First-principles data

Formula; Symmetry; System; Functional; Remark; Result
interstitial Ir in amorphous La2Si2O7; -; Fermi level at mid-gap; HSE06 on r2SCAN geometries; "not checked against measurements; a learned potential made the glass"; thermodynamically stable charge state 1 e
As1 Ga1; F-43m, #216; Te_As substitutional defect in the As core of a pure-edge Lomer dislocation, Burgers vector 1/2⟨110⟩, line along ⟨110⟩, glide plane (001), core structure: 5/7 ring, one defect per 16.0 Å of line; HSE06 on r2SCAN geometries; "not checked against measurements; the crystal between the cell's cores is strongly sheared"; "lowest-formation-energy charge state in the dislocation core, EF − EV = 47% of Eg 1 e; lowest-formation-energy charge state in the bulk crystal, EF − EV = 47% of Eg 1 e"
surplus Rh atom in BPSG with three B and two P atoms per 14 Si atoms; -; Fermi level at mid-gap; HSE06 on r2SCAN geometries; "not checked against measurements; the glass is a bond-switching model"; thermodynamically stable charge state 1 e
an extra Ta atom in amorphous In2O3; -; Fermi level at mid-gap; HSE06 on r2SCAN geometries; "not checked against measurements; a learned potential made the glass; the cell was lower at charge +3 and +4, which isn't counted"; thermodynamically stable charge state 5 e
interstitial La in amorphous HfO2; -; Fermi level at mid-gap; DD-PBE0 on r2SCAN geometries; "not checked against measurements; a learned potential made the glass"; thermodynamically stable charge state 3 e
interstitial Ag in amorphous HfSiO4; -; Fermi level at mid-gap; PBEsol on r2SCAN geometries; "not checked against measurements; a learned potential made the glass"; thermodynamically stable charge state 1 e
interstitial Rh in amorphous Al2SiO5; -; Fermi level at mid-gap; r2SCAN; "not checked against measurements; a learned potential made the glass"; thermodynamically stable charge state 1 e
C1 Si1; P63mc, #186; N_Si at the Si core of the basal-plane 90° Shockley partial dislocation, 4H polytype, Burgers vector 1/3⟨1-100⟩, line along ⟨11-20⟩, glide plane (0001), core structure: glide set, with the single-period reconstruction, one defect per 12.3 Å of line; HSE06 on r2SCAN geometries; not checked against measurements; "most stable charge state at the dislocation core with the Fermi level at mid-gap 0.00 e; thermodynamically stable defect charge state in bulk, midgap Fermi level 1 e; core-site defect level (+1/0) above bulk Ev 1.12 eV; core-site defect level (0/-1) above bulk Ev 1.84 eV; charge transition level ε(+1/0) in the bulk, relative to the VBM 1.83 eV; charge transition level ε(0/-1) in the bulk, relative to the VBM 2.13 eV"
interstitial Co in amorphous Ta3N5; -; Fermi level at mid-gap; DD-PBE0 on r2SCAN geometries; "not checked against measurements; a learned potential made the glass"; thermodynamically stable charge state 2 e
Ge; Fd-3m; N on Ge's site at the Lomer edge dislocation, Burgers vector 1/2⟨110⟩, line along ⟨110⟩, glide plane (001), core structure: 5/7 ring, one defect per 16.1 Å of line; HSE06 on r2SCAN geometries; "not checked against measurements; an electronic state is unsure; the crystal between the cell's cores is strongly sheared"; "lowest-formation-energy charge state in the dislocation core, EF − EV = 12% of Eg 1 e; lowest-formation-energy charge state in the bulk crystal, EF − EV = 12% of Eg 1 e; charge transition level ε(+1/0) in the bulk, relative to the VBM 0.34 eV; charge transition level ε(0/-1) in the bulk, relative to the VBM 0.36 eV"
AlN; P63mc; interstitial Li at the threading mixed (a+c) dislocation, Burgers vector 1/3⟨11-23⟩, line along [0001], glide plane (1-100), lowest core structure found, one defect per 10.0 Å of line; HSE06 on r2SCAN geometries; not checked against measurements; "most stable charge state at the dislocation core with the Fermi level at mid-gap 0.00 e; thermodynamically stable defect charge state in bulk, midgap Fermi level 1 e; core-site defect level (+1/0) above bulk Ev 2.49 eV; core-site defect level (0/-1) above bulk Ev 2.85 eV"
Ga1 Sb1; F-43m, #216; iron on the gallium sublattice at the Ga-core 30° Shockley partial dislocation, Burgers vector 1/6⟨112⟩, line along ⟨110⟩, glide plane (111), core structure: glide set, with its core atoms paired along the line, one defect per 17.3 Å of line; r2SCAN; not checked against measurements; "most stable charge state at the dislocation core with the Fermi level at mid-gap -1 e; thermodynamically stable defect charge state in bulk, midgap Fermi level -1 e; charge transition level ε(0/-1) in the bulk, relative to the VBM 0.12 eV"
interstitial W in amorphous GeS2; -; Fermi level at mid-gap; HSE06 on r2SCAN geometries; "not checked against measurements; a learned potential made the glass; no lower charge was tried; the guest binds to a flaw of the glass in some cells"; thermodynamically stable charge state 0.00 e
As1 B1; F-43m, #216; indium on the boron sublattice at the As-core 90° Shockley partial dislocation, Burgers vector 1/6⟨112⟩, line along ⟨110⟩, glide plane (111), core structure: glide set, with the double-period reconstruction, one defect per 13.5 Å of line; HSE06 on r2SCAN geometries; not checked against measurements; "lowest-formation-energy charge state in the dislocation core, EF − EV = 46% of Eg -2 e; lowest-formation-energy charge state in the bulk crystal, EF − EV = 46% of Eg 0.00 e"
interstitial Rh in amorphous La2O3; -; Fermi level at mid-gap; r2SCAN+rVV10 on r2SCAN geometries; "not checked against measurements; a learned potential made the glass"; thermodynamically stable charge state 1 e
Cd1 Te1; F-43m, #216; tin on the cadmium sublattice at the Te-core 30° Shockley partial dislocation, Burgers vector 1/6⟨112⟩, line along ⟨110⟩, glide plane (111), lowest core structure found, one defect per 18.5 Å of line; HSE06 on r2SCAN geometries; not checked against measurements; "lowest-formation-energy charge state in the dislocation core, EF − EV = 57% of Eg 2 e; lowest-formation-energy charge state in the bulk crystal, EF − EV = 57% of Eg 1 e; charge transition level ε(+2/+1) in the bulk, relative to the VBM 0.66 eV; charge transition level ε(+1/0) in the bulk, relative to the VBM 0.90 eV"